DFT results

At the one-shot HSE06 on r2SCAN+rVV10 orbitals and geometries level, a free-standing ZrO₂ slab (parent phase: antipolar orthorhombic Pbca, orientation: (100), cation layers: 6) (indexed on a 10.1 × 5.3 × 5.1 Å cell, with 1 HCl taken up on each face per 27 Å² cell) (remark: not checked against measurements; sensitive to the arrangement of H; the k-mesh can miss a band edge) shows an electron affinity (from the bulk band edge, mean of both faces) of 3.58 eV.

According to one-shot HSE06 on r2SCAN+rVV10 orbitals and geometries, a free-standing (111) film of 5 cation layers cut from polar orthorhombic (Pca21) Hf0.5Zr0.5O2 (polar axis c, Hf and Zr in alternate planes, with 1 × (O replaced by N on the positive face and H⁺ added on the negative face) per 45 Å² cell) (remark: not checked against measurements; sensitive to the arrangement of H; the k-mesh can miss a band edge) has an electron affinity (from the bulk band edge, polarization's positive face) of 2.10 eV and an electron affinity (from the bulk band edge, polarization's negative face) of 1.39 eV.

According to one-shot HSE06 on r2SCAN+rVV10 orbitals and geometries, a t-HfO₂ (100) slab in vacuum (P42/nmc, 8 cation layers) (indexed on a 3.6 × 3.6 × 5.2 Å cell, with 5 H2O taken up on each face per 37 Å² cell) (remark: not checked against measurements; it may have no barrier to the lower form; some molecules are loosely bound and turn easily; sensitive to the arrangement of H; only metastable; the k-mesh can miss a band edge) has an electron affinity (from the bulk band edge, mean of both faces) of 0.56 eV.

At the r2SCAN+rVV10 level, a free-standing (100) film of 6 cation layers cut from β (C2/m) Ga2O3 (indexed on a 12.2 × 3.0 × 5.8 Å cell, 2×1 cell, with 4 HF taken up on each face per 35 Å² cell) (remark: not checked against measurements; some molecules are loosely bound and turn easily; sensitive to the arrangement of H; the k-mesh can miss a band edge) shows an electron affinity (from the bulk band edge, mean of both faces) of 5.39 eV.

According to one-shot HSE06 on r2SCAN+rVV10 orbitals and geometries, the 10-cation-layer rutile (P42/mnm) TiO₂(001) slab in vacuum (in-plane lattice relaxed, with areas as cut, bare) (remark: not checked against measurements; one-shot gaps come out too wide in this compound; the k-mesh can miss a band edge) has an electron affinity (from the bulk band edge, mean of both faces) of 2.85 eV.

At the one-shot HSE06 on r2SCAN+rVV10 orbitals and geometries level, a freestanding (112̄0)-oriented film of wurtzite ZnO (P63mc, 10 cation layers thick) (with 1 HCl taken up on each face per 29 Å² cell) (remark: not checked against measurements; sensitive to the arrangement of H; the k-mesh can miss a band edge) shows an electron affinity (from the bulk band edge, mean of both faces) of 5.64 eV.

At the one-shot HSE06 on r2SCAN+rVV10 orbitals and geometries level, an unsupported orthorhombic SnO₂(110) film (α-PbO₂ type, Pbcn, 4 cation layers) (indexed on a 4.7 × 5.7 × 5.2 Å cell, bare) (remark: not checked against measurements; a one-shot gap may be too wide; the k-mesh can miss a band edge) shows an electron affinity (mean of both faces) of 5.52 eV and a theoretical band gap (counting any surface states) of 2.8 eV.

At the HSE06 on r2SCAN+rVV10 geometries level, a free-standing (100) film of 4 cation layers cut from rock salt (Fm-3m) GaN (bare) (remark: not checked against measurements; the k-mesh can miss a band edge) shows an electron affinity (from the bulk band edge, mean of both faces) of 3.19 eV.